Q: What does HSE06-D3(BJ)//r2SCAN+rVV10 give for the etch step (*O)2Si(CH3)2 + H2O(g) → (*O)Si(CH3)2(OH) + *OH (H2O breaking the Si-O back bond) on a-SiO₂ with Si-CH₃ species at an areal density of 4.1 nm⁻² (at the Si that starts bonded to O at 1.64, O at 1.65, C at 1.84 and C at 1.85 Å, whose 1.64 Å bond breaks, 1.45 nm² cell) (remark: r2SCAN+rVV10 missed its lab check on barriers; a higher saddle may lie on the way; may include the release of crowding strain; one patch of a glass that a learned potential made; one site of one small amorphous model)?
A: The E(TS) − E(adsorbed reactants) is 1.61 eV, the relative TS energy (separated reactants = 0) is 1.20 eV and the reverse barrier is 1.50 eV.

Task: estimate the RPBE//r2SCAN+rVV10 result for the reaction AsH2* + H* → AsH* + H2(g) (elimination from an adsorbed fragment; the group's H leaves with the other site's H) at two neighbouring rebonded atoms at a step's foot (Si-AsH2 and Si-H) on 2×1-reconstructed Si(001) with rebonded SB steps, otherwise H-terminated (4.73 nm² cell) (remark: not checked against measurements; a spin crossing wasn't calculated).
Answer: energy barrier 1.97 eV